Simulation summary

Formula  Space group  System  Method  Valence band maximum below the vacuum level [eV]
Ca3CrN3  No. 63  (110) face, top layer Ca, then N and Ca, from the bulk band edges  r²SCAN  3.2
Y2MnO4(AsO4)  No. 119  (110) face, top layer 2 O, then YMn, from the bulk band edges  r2SCAN+U  7.1
Sr2ZnAsP  No. 36  (010) face, top layer Sr, then P, from the bulk band edges  HSE  2.7
BeZnGe2As4  No. 82  (001) face, top layer a half layer of ZnGe, then 2 As, from the bulk band edges  HSE  4.6
Ge3Te2Se  P3m1  (10-10) surface, ending in half a plane of GeSe over GeTe, from the bulk band edges  r2SCAN+rVV10  4.7
BaLaCuO3  No. 63  (130) face, top layer O, then CuO2, from the bulk band edges  HSE  4.7
Hf7TiO16  No. 2  (001) face, top layer 2 O, then 2 Hf, 2 O, 2 O, 2 Hf and 2 O, from the bulk band edges  HSE  7.5
Rb3Ta(O2)4 (rubidium tetraperoxotantalate)  No. 121  (101) face, top layer a half layer of Rb, then O, from the bulk band edges  r²SCAN  4.1
AgFeV2O7  No. 2  (100) face, top layer O, then O and AgFe, from the bulk band edges  HSE  7.7
ScZrMoO6  No. 102  (100) face, top layer O, then 2 O, from the bulk band edges  r2SCAN+U  6.7
Cu2InGaTe4  No. 121  (101) face, top layer a half layer of In, then Te, from the bulk band edges  r2SCAN+rVV10  5.0
grossite calcium dialuminate  -  (001) face, top layer 2 O, then O, from the bulk band edges  HSE  8.8